Computed values

Task: estimate the r2SCAN+rVV10 result for C20H28Ag2N4O10S2 in P-1.
Answer: compression modulus 17 GPa

Q: What does DFT-r2SCAN give for Nb2Fe3Ni in R-3m?
A: The compression modulus is 180 GPa.

Q: What does r2SCAN+rVV10 give for monoclinic C12H10Cu2N4O8 in P21/c?
A: The compression modulus is 18 GPa.

Q: What does DFT-r2SCAN give for orthorhombic Ba3CuAu3 in Imm2?
A: The compression modulus is 34 GPa.